DFT results

## Mg2Ni3P [#166], (0001) facet, different surface termination, without spin polarization
DFT-r2SCAN results
surface energy: 1.42 J/m²